DFT results

## aluminum nitride (P63mc), brittle cleavage along a (10-10) sheet of Zn solutes occupying Al lattice sites, WZ phase, Zn coverage of the plane 1.62 nm⁻² = 1 per 4 primitive surface cells, cell charge q = 0, interlayer distance at the cut 1.79 Å, both surfaces Al–N terminated
r²SCAN results
remark: not checked against measurements
W_sep(with Zn) − W_sep(pure) per Zn atom for rigid cleavage: -1.71 eV
σ_max of the rigid traction–separation curve: 42.0 GPa
relative change in maximum cleavage stress compared with the pristine crystal: -5.6 %

## GeH3-SiH3 + HF2⁻ + NH4⁺ reaction (aqueous, Ge-Si cleavage, SiGe cluster model), with 3 extra waters treated explicitly, 1 mol L⁻¹ preassembled etchant, direct pathway involving no adduct
B3LYP-D4/C-PCM results
remark: this method missed its lab check; ωB97M-V's barriers for Ge and SiGe are far above those from measured etch rates
increase in Gibbs energy at 25 °C across the pair of points setting the barrier in ωB97M-V: 172.1 kJ/mol